First-principles data

gaseous HfF4(AsH3), name: (arsine)tetrafluorohafnium by ωB97X-D3(BJ) -> largest F–Hf–F bond angle 116 degrees